Calculated properties

Within PBE0-D4//rev-vdW-DF2, the sublimation 1/2 Mg2(C8H17N2)4(s) → MgC16H34N4(g) (C8H17N2 has SMILES CC[N-]C(C)=NC(C)(C)C) (molecular crystal, SG P21/c, 4 f.u./primitive cell, disordered structure treated as ordered) (remark: the same calculation in rev-vdW-DF2 missed its lab check on differences between like compounds) is found to have a ΔE$_{sub}$ (static, no vibrations) of 125.2 kJ mol⁻¹ and a Δ$_{sub}$H at 298 K (approximated by static Δ$_{sub}$E − 2RT) of 120.3 kJ mol⁻¹. Within PBE0-D4//rev-vdW-DF2, solid Y(C12H24N3)3 (C12H24N3 has SMILES CC(C)N=C([N-]C(C)C)N1CCCCC1) (molecular crystal, SG P-1, 2 f.u./primitive cell, hypothetical packing modeled on the Ce analog) (remark: the same calculation in rev-vdW-DF2 missed its lab check on differences between like compounds) is found to have a ΔE$_{sub}$ (static, no vibrations) of 145.6 kJ mol⁻¹, a Δ$_{sub}$H at 298 K (approximated by static Δ$_{sub}$E − 2RT) of 140.6 kJ mol⁻¹ and a D4 contribution to ΔE$_{sub}$ (static) of 184.0 kJ mol⁻¹.